Computed values

With a mean-field microkinetic model on r2SCAN+rVV10//rev-vdW-DF2 (worse than guessing on published processes), we obtain for AB-type thermal ALD of Ru on Ru(0001) (A = Ru(C6H6)(chd), B = O2) (doses: 10 Pa for 2 s then 100 Pa for 10 s, with 5 s purges, chd: 1,3-cyclohexadiene) (remark: this model missed its lab check; depends on steps whose barriers are unknown; the model has no sink for the precursor's carbon, so any that stays limits growth; self-limited growth, with solid RuO2 favoured) a net per-cycle Ru growth at 300 °C of 15 atoms/nm².